DFT results

SiO₂(101) (α-cristobalite, 4.9 single silanols/nm²), band of the bend of OH bonded to Si (mixed with the Si-O stretch of OH bonded to Si; motion of the slab's own bonds; the lower in wavenumber of 2 such; one mode per cell) at the reacting site before the step O-SiMe3* + AlMe3 → O-AlMe2* + SiMe4 (earlier: SiMe3(NMe2) binds at O-H and loses NMe2 as HNMe2), simulation cell of 1.6 nm² by PBEsol (remark: such values missed their lab check in r2SCAN+rVV10) -> harmonic vibrational frequency 874 cm-1